First-principles data

compound  space group  system  method  result
cubic MgTiAuAg  F-43m  Li_Ag, sublattice concentration 1/8  r2SCAN meta-GGA  substitution energy 0.0 eV
rhombohedral Ti3TaC2N2(11-20) slab  R-3m  film 6.1 angstroms in thickness  r2SCAN meta-GGA  surface energy 3.3 J/m2
monoclinic SrIn2I4(100) slab  C2/m  film 18.2 angstroms in thickness  r2SCAN meta-GGA  surface energy 0.0 J/m2
La2Pd2Te  P4/mbm  -  MACE-MPA-0 (machine-learned potential)  elastic constant C44 14.95 GPa; Poisson's ratio (Hill average) 0.371; longitudinal speed of sound in a polycrystal 3.137 km/s; transverse speed of sound in a polycrystal 1.418 km/s; elastic Debye temperature 161.3 K